Computed values

With binary-encounter-Bethe (BEB) theory on Hartree-Fock orbitals with an ωB97M-V threshold, we obtain for gaseous Ru(CO)4 (name: tetracarbonylruthenium) (remark: not checked against measurements; Hartree-Fock's electronic state may differ from DFT's) a peak total electron-impact ionization cross section of 15.3 Å² and an electron energy at the peak of the ionization cross section of 92 eV. Calculations on gaseous Ru(O2CH) (name: (formato)ruthenium) with binary-encounter-Bethe (BEB) theory on Hartree-Fock orbitals with an ωB97M-V threshold (remark: not checked against measurements; Hartree-Fock's electronic state may differ from DFT's) yield a peak total electron-impact ionization cross section of 10.7 Å² and an electron energy at the peak of the ionization cross section of 86 eV.